r2SCAN run on Rb2ThPbSeS3 [#6] finished: ε_s = 19
PET-OMat-S (machine-learned potential) run on RhAlF6 [#148] (remark: without LO-TO splitting) finished: highest phonon wavenumber at q = 0 (without LO–TO splitting) = 628 cm-1
PBEsol+SOC run on CoNiCu10 [#12] finished: average DOS within approximately ±0.4 eV of the Fermi level = 0.633 states/eV per atom, maximum spin magnetic moment on a single atom = 1.292 Bohr magnetons, maximum absolute m_orb over all atomic sites = 0.135 Bohr magnetons
r2SCAN+SOC run on Pt3Au2Cu [#164], uniaxial [1-100] strain of -1% finished: average DOS within approximately ±0.2 eV of the Fermi level = 0.488 states/eV per atom